Computed values

- rutile tungsten dioxide: N12-SX density of electronic states g(E) within roughly 0.2 eV on either side of the Fermi level 0.148 states/eV per atom
- Nb5Se4 [I4/m]: rev-vdW-DF2 density of electronic states g(E) within roughly 0.2 eV on either side of the Fermi level 0.569 states/eV per atom
- Sr2PtAl [R3m], +2.4% biaxial strain in the (0001) plane, other dimensions held: TPSS density of electronic states g(E) within roughly 0.2 eV on either side of the Fermi level 0.855 states/eV per atom, mean Fermi velocity ⟨v_F⟩ 4.209 10⁵ m/s
- Ti5Al [Cmmm], +0.8% biaxial strain in the (001) plane: DFT-PBEsol (remark: doubtful: the average over energy may be far from the value at the Fermi level itself, and can even change the other way) density of electronic states g(E) within roughly 0.2 eV on either side of the Fermi level 1.265 states/eV per atom
- InAuO2 [P63/mmc], in the unit cell of AuBiO2: DFT-PBEsol density of electronic states g(E) within roughly 0.2 eV on either side of the Fermi level 0.356 states/eV per atom
- Mg4Sb2N [I4/mmm]: PBEsol+D3(BJ) density of electronic states g(E) within roughly 0.2 eV on either side of the Fermi level 0.407 states/eV per atom
- Sc6CN2 [C2/m]: optB88-vdW density of electronic states g(E) within roughly 0.2 eV on either side of the Fermi level 0.637 states/eV per atom
- Ni3AgSn2Sb [Cm], +3% biaxial strain in the (100) plane: optB86b-vdW density of electronic states g(E) within roughly 0.2 eV on either side of the Fermi level 0.479 states/eV per atom
- SnCrSrBaO6 [F-43m], biaxially strained by +3% in the (001) plane: DFT-PBEsol density of electronic states g(E) within roughly 0.2 eV on either side of the Fermi level 0.473 states/eV per atom, spin polarisation in the vicinity of the Fermi level 100 %, highest spin magnetic moment among all atomic sites 1.926 Bohr magnetons, E(ε) − E(0) 20.24 meV atom⁻¹, average in-plane stress (tensile positive) 8.310 GPa
- CoRhCaP2 [I-4m2], pressurized to 8 GPa: DFT-PBEsol density of electronic states g(E) within roughly 0.2 eV on either side of the Fermi level 0.648 states/eV per atom, highest spin magnetic moment among all atomic sites 0.000 Bohr magnetons
- Mo3Ta4 [C2/m], biaxially strained by -1% in the (001) plane: DFT-PBEsol density of electronic states g(E) within roughly 0.2 eV on either side of the Fermi level 0.682 states/eV per atom, E(ε) − E(0) 4.292 meV atom⁻¹, average in-plane stress (tensile positive) -3.932 GPa
- Au7Co [Fm-3m]: WC (remark: not the ground state) density of electronic states g(E) within roughly 0.2 eV on either side of the Fermi level 0.901 states/eV per atom, spin polarisation in the vicinity of the Fermi level -62.79 %, highest spin magnetic moment among all atomic sites 1.900 Bohr magnetons